Q: What does HSE06 on r2SCAN geometries give for a Ga atom (bonded to 4 O at 1.81 to 1.90 Å) (the higher in coupling of 2 such) in amorphous In-Ga-Zn-O (In:Ga:Zn = 2:2:1) (defect-free, melt-quenched sample 1) (remark: such values missed their lab check; a learned potential made the glass)?
A: The C_Q (e²qQ/h) of ⁷¹Ga is 17.5 MHz.

Task: estimate the r2SCAN result for a Ga atom (bonded to 4 O; 3.77 Å from the defect) at an O vacancy holding two H (charge 0; as two H on metals; the missing O was bonded to 1 In and 2 Ga; nearest metals Ga at 1.9 Å, Ga at 2.0 Å, In at 2.2 Å, In at 3.5 Å and Ga at 3.7 Å) in amorphous In-Ga mixed oxide with a molar In-to-Ga ratio of 1:1 (remark: such values missed their lab check; a learned potential made the glass).
Answer: C_Q (e²qQ/h) of ⁷¹Ga -21.5 MHz and ηQ 0.85

Task: estimate the HSE06 on r2SCAN geometries result for a Ga atom (bonded to 4 O; 3.80 Å from the defect) at interstitial H (charge -1; as H on metal; nearest metals Ga at 1.8 Å, In at 2.0 Å, Zn at 2.3 Å, Ga at 2.9 Å and In at 3.2 Å) in a-InGaZnO₄ (remark: such values missed their lab check; a learned potential made the glass; usually not the lowest form at this charge; includes a lasting rearrangement of the glass; the sign means little, as η is near 1).
Answer: C_Q (e²qQ/h) of ⁷¹Ga -18.0 MHz

Q: What does LAK on r2SCAN geometries give for a Ga atom (bonded to 4 O at 1.82 to 1.86 Å) in amorphous In-Ga-Zn-O (In:Ga:Zn = 1:2:1) (defect-free, melt-quenched sample 3) (remark: such values missed their lab check; a learned potential made the glass; the sign means little, as η is near 1)?
A: The C_Q (e²qQ/h) of ⁷¹Ga is 9.7 MHz.